Computed values

Ru (P63/mmc), free-standing 0.68 nm thick (11-20) film, 5 atomic layers, with 5 O atoms/nm² adsorbed in an ordered layer on the top face, 300 K, current along [1-100] by PBEsol on rescaled r²SCAN geometries (remark: not checked against measurements; functionals differ widely on its moments) => ballistic conductance per width (Fermi level shifted by -0.2 eV) 5.02 G₀/nm, ballistic conductance per width (Fermi level shifted by -0.1 eV) 5.05 G₀/nm, ballistic conductance per width (Fermi level shifted by +0.1 eV) 5.18 G₀/nm, ballistic conductance per width (Fermi level shifted by +0.2 eV) 5.25 G₀/nm
gaseous GaMe2(OMe), name: methoxodimethylgallium by binary-encounter-Bethe (BEB) theory on G0W0 levels//ωB97X-D3(BJ) (remark: not checked against measurements) => total electron-impact ionization cross section at 10 eV 0.00191 Å², total electron-impact ionization cross section at 12 eV 0.517 Å², total electron-impact ionization cross section at 15 eV 1.75 Å², total electron-impact ionization cross section at 20 eV 5.00 Å², total electron-impact ionization cross section at 30 eV 9.58 Å², total electron-impact ionization cross section at 50 eV 13.5 Å²
zinc-blende GaAs (F-43m), Cu replacing Ga complexed with Si replacing Ga, charge -1, atom: Cu with 4 As at 2.35 to 2.37 Å, part of the defect by r2SCAN => Bader charge of Cu (ground state) 0.19 e
AlH(CH3)2* → Al(CH3)2* + H* on I-precovered Al/Sc-terminated Al3Sc(111) (5.2 I/nm²), slab area 1.16 × 10⁻¹⁴ cm² per cell by RPBE//rev-vdW-DF2 (remark: this method puts whole depositions too far uphill; an adsorbed state may be short-lived; the layer rearranges into a higher form than its reference, and a lower one may exist) => reaction energy (each species adsorbed separately) -0.17 eV
rutile TiO2 with 4 V for Ti and 1 Ti vacancy in 16 formula units, lowest arrangement found, stress-free, space group C2 by r²SCAN+rVV10 (remark: not checked against measurements) => mean bond length of V 1.760 Å, shortest bond of V 1.639 Å, effective coordination number of V 3.7, largest displacement of V from its ideal site 0.26 Å, mean bond length of Ti 1.946 Å, shortest bond of Ti 1.850 Å
Mg at the Σ9 (114)[1-10] symmetric tilt grain boundary in fcc Rh, one solute atom per 1.23 nm² by RPBE (remark: only its sign in r2SCAN was checked against measurements; the fracture surfaces are metastable) => Rice-Wang change in the work of separation per solute atom (negative if embrittling) (solute left where the cleavage finds it) 0.24 eV
W_ad on free-standing ML 2H-WSe2 at 4% tensile biaxial strain by r²SCAN+rVV10 (remark: the adatom has sunk in, nearly as a split interstitial; the same atoms are lower as another defect; such values missed their lab check) => transition level above valence band (+1/0) 0.02 eV, transition level below conduction band (+1/0) 1.10 eV, transition level relative to the vacuum level (+1/0) -5.38 eV
nitrided GeO2 on Ge(001), O atom (bonded to 1 P at 1.64 Å and 1 Ge at 1.75 Å with an angle of 120°; bonded to the added P; 5.2 Å into the amorphous GeO2 from the interface) at a Ge dangling bond (backed by three O) with P in place of the Ge (charge 0; 5.1 Å into the amorphous GeO2 from the interface) in a stack by PBEsol ΔSCF on HSE06 geometries (remark: atoms' shifts narrowly missed their lab check; one small model of the interface) => core-level O 1s binding-energy shift (relative to the mean line inside the amorphous GeO2 without the defect) 0.06 eV, initial-state part of the O 1s shift (relative to the mean line inside the amorphous GeO2 without the defect) -0.01 eV, final-state (screening) part of the O 1s shift (relative to the mean line inside the amorphous GeO2 without the defect) 0.07 eV
reaction Al(C2H5)(Cp)* → Al(C2H5)* + (Cp)* on Al/Cu-terminated θ-CuAl2(101) by harmonic transition-state theory on optB88-vdW//rev-vdW-DF2 (remark: the same calculation in rev-vdW-DF2 missed its lab check on barriers) => log10 of the forward rate constant in s⁻¹ (200 °C) 10.4, log10 of the forward rate constant in s⁻¹ (300 °C) 10.9, log10 of the forward rate constant in s⁻¹ (400 °C) 11.1, log10 of the backward rate constant in s⁻¹ (300 °C, per site at unit coverages) 10.5
wurtzite AlN (P63mc), Hf replacing Al complexed with Y replacing Al, charge 0, spin 1/2, about C1 symmetry, nucleus: Al with 4 N at 1.87 to 1.89 Å, 3.18 Å from the atom with the most spin by r²SCAN on HSE06 geometries => quadrupole coupling eQVzz/h of ²⁷Al 1.66 MHz, net spin on the atom (in its Voronoi cell) 0.006 electrons
α-cristobalite SiO2(101) with 4.9 single silanols per nm², gain peak (mostly the umbrella of CH3 bonded to Si) in the infrared difference spectrum (after less before, reacting groups only, field normal to the surface, 20 cm-1 line width) of the step O-H* + SiMe3(NMe2) → O-SiMe3* + HNMe2, 1.6 nm² cell by r²SCAN+rVV10 (remark: such values missed their lab check in r2SCAN+rVV10; the product may have lower forms) => harmonic wavenumber 1278 cm-1
solvated second intermediate (INT2) in HF2⁻ cleavage of the Si-Si bond of cluster SiH2(SiH3)-SiH3 (Si model) in aqueous solution, 6 further explicit waters, etchant at 1 mol/L, associative path; at this point: with the bond broken and a new group on the center by B3LYP-D4/C-PCM => Si-Si distance (bond to the leaving group) 3.944 Å, Si-F distance (new bond) 1.661 Å, angle between the new bond and the bond to the leaving group 90 degrees